Q: What does PBEsol give for MgPd5Zn2 in #139?
A: The density of states within about 0.2 eV of the Fermi energy is 0.184 states/eV per atom, the modulus of rigidity (Hill average) is 57.89 GPa, the modulus of elasticity (Hill average) is 154.7 GPa, the elastic stiffness coefficient c11 is 233.9 GPa, the elastic stiffness coefficient c12 is 93.90 GPa and the elastic stiffness coefficient c13 is 144.4 GPa.

Q: What does PBEsol give for Nb3W2Mo4 in #164 (remark: doubtful)?
A: The density of states within about 0.2 eV of the Fermi energy is 0.523 states/eV per atom.

Q: What does r²SCAN give for TaMnIrNi in #47 (keeping the VMnIrNi lattice)?
A: The density of states within about 0.2 eV of the Fermi energy is 0.492 states/eV per atom, the average Fermi velocity is 4.483 10⁵ m/s, the DOS spin polarization near E_F is -61.53 % and the largest on-site spin moment is 2.923 Bohr magnetons.

Task: estimate the vdW-DF-C09 result for MgTi3Ru4 in #166 (keeping the MgTi3Fe4 lattice).
Answer: density of states within about 0.2 eV of the Fermi energy 0.667 states/eV per atom

Task: estimate the PBEsol result for Au2AgCo2Zn2 in C2/m (remark: doubtful: it relaxed to a cell whose proportions differ from the given one's by over 8%).
Answer: density of states within about 0.2 eV of the Fermi energy 0.776 states/eV per atom, DOS spin polarization near E_F -53.55 % and largest on-site spin moment 1.424 Bohr magnetons

Task: estimate the HSE06 result for D022 NbAl3 in #139 (biaxially strained by +2% in the (110) plane, cell otherwise fixed).
Answer: density of states within about 0.2 eV of the Fermi energy 0.123 states/eV per atom, E_strain 13.51 meV atom⁻¹ and mean in-plane normal stress in the tension-positive convention 6.550 GPa

Task: estimate the LDA result for WTi2Mo2C5 in R3m (-3.6% biaxial strain in the (0001) plane).
Answer: density of states within about 0.2 eV of the Fermi energy 0.434 states/eV per atom

Q: What does SCAN+rVV10 give for Ni3S in #12 (shear strain of +1.8% between the [010] and [100] directions)?
A: The density of states within about 0.2 eV of the Fermi energy is 0.922 states/eV per atom.

Q: What does PBEsol give for IrSi in #14 ((001) in-plane biaxial strain of +2.4%)?
A: The density of states within about 0.2 eV of the Fermi energy is 0.085 states/eV per atom, the E_strain is 18.28 meV atom⁻¹ and the mean in-plane normal stress in the tension-positive convention is 8.673 GPa.

Q: What does HSE06 give for FeSn4 in P4/mcc (+1% biaxial strain in the (001) plane)?
A: The density of states within about 0.2 eV of the Fermi energy is 0.139 states/eV per atom.

Q: What does mBEEF give for Zr2WTe6 in #12?
A: The density of states within about 0.2 eV of the Fermi energy is 0.674 states/eV per atom.

Q: What does r²SCAN give for CoCuAl2 in #139 ([110] axis strained by +2%, remaining dimensions unchanged)?
A: The density of states within about 0.2 eV of the Fermi energy is 0.477 states/eV per atom, the E_strain is 3.300 meV atom⁻¹ and the σ (uniaxial, tension positive) is 4.222 GPa.